First-principles data

compound; system; theory; remark; mean length of the stretching bonds [Å]
H-passivated Si(001)-2×1; band of the Si-H stretch of SiH bonded to B and two Si (one mode per cell) at the reacting site after the step BH3(g) + H* → BH2* + H2(g) (at a surface Si atom), 2.4 nm² surface cell; DFT (PBEsol); the product may have lower forms; 1.513